Simulation summary

| Compound | Space group | System | Theory | Result |
|---|---|---|---|---|
| MoTeS4 | P2/m | +2% biaxial strain in the (100) plane | OFR2 | density of states within about 0.2 eV of the Fermi level 0.221 states/eV per atom; spin polarisation near the Fermi level 99.01 %; largest spin moment on one atom 1.816 μB |
| Y₂InN | P6₃/mmc | - | GGA-PBEsol | density of states within about 0.2 eV of the Fermi level 0.604 states/eV per atom; shear modulus (Hill average) 53.14 GPa; Young's modulus (Hill average) 133.2 GPa; elastic constant C11 162.9 GPa; elastic constant C12 55.88 GPa; elastic constant C13 50.74 GPa |